Crystal & Symmetry & System & Method & Remark & Surface energy [J/m2] \\
\hline
Au4Al intermetallic & P2_13 & (001) surface, 10.4 Å film & hybrid DFT (HSE06) & doubtful: it includes the strain energy of another functional's geometry & 1.13 \\
TiCo5 & Cmmm & (100) surface, 5.2 Å film & optB88-vdW & doubtful: it includes the strain energy of another functional's geometry & 3.03 \\
PtNi2Cu3 intermetallic & Cm & (010) surface, 5.2 Å film & DFT (r2SCAN) & doubtful & 1.98 \\
potassium gold phosphide K5AuP2 & R-3m & (11-20) surface, 13.9 Å film & DFT (r2SCAN) & doubtful: it includes the strain energy of another functional's geometry & 0.43 \\
Mg3Ir2RhGa3 & P-62m & (10-10) surface, 12.6 Å film & DFT (r2SCAN) & - & 1.66 \\
nickel sulfide NiS2 & Pnnm & (100) surface, 9.0 Å film & r2SCAN+rVV10 & - & 0.87 \\
SrTcO3 & C2/m & (110) surface, 10.4 Å film & hybrid DFT (HSE06) & doubtful: it includes the strain energy of another functional's geometry & 0.80 \\
hafnium palladium antimonide HfPdSb & Pnma & (010) surface, 8.7 Å film & DFT (r2SCAN) & - & 1.20 \\